Simulation summary

| crystal | case | functional | remark | result |
|---|---|---|---|---|
| hydroxylated wurtzite ZnO(0001), with 5.6 bridging OH per nm² | ordered monolayer of the silanetriol C10H7F17O3Si (O-H* + R-Si(OH)3 → O-Si(OH)2R* + H2O, R = 1H,1H,2H,2H-perfluorodecyl), 2.22 molecules per nm², 2 per cell | optB88-vdW on rev-vdW-DF2 geometries | not checked against measurements; the polar slab has an unscreened field; the silanes aren't cross-linked; protons moved, so the layer isn't quite the equation's product; includes a rearrangement of the surface | grafting energy per molecule from the vapour onto the ungrafted surface (favourable when negative) -2.55 eV |
| bare Al(111) surface | ordered monolayer of the phosphonic acid C18H39O3P (R-PO(OH)2 → RPO3H* + ½ H2, R = octadecyl), 4.84 molecules per nm², 1 per cell | r²SCAN+rVV10 on rev-vdW-DF2 geometries | not checked against measurements; a thicker slab binds a little more weakly | grafting energy per molecule from the vapour onto the ungrafted surface (favourable when negative) -3.93 eV |
| Si(111), with one OH on each top Si atom | ordered monolayer of the aminosilane C14H16F17NSi (O-H* + R-SiMe2(NMe2) → O-SiMe2R* + HNMe2, R = 1H,1H,2H,2H-perfluorodecyl), 2.61 molecules per nm², 1 per cell | r²SCAN+rVV10 on rev-vdW-DF2 geometries | not checked against measurements | grafting energy per molecule from the vapour onto the ungrafted surface (favourable when negative) -1.49 eV |
| bare Ru(0001) surface | ordered monolayer of the phosphonic acid C6H2F5O3P (R-PO(OH)2 → RPO3H* + ½ H2, R = pentafluorophenyl), 2.65 molecules per nm², 1 per cell | rev-vdW-DF2 | not checked against measurements | grafting energy per molecule from the vapour onto the ungrafted surface (favourable when negative) -2.33 eV; ΔE_rxn per unit area (vs uncoated surface + gas, negative if exothermic) -6.2 eV/nm²; work function of the bare surface 5.38 eV |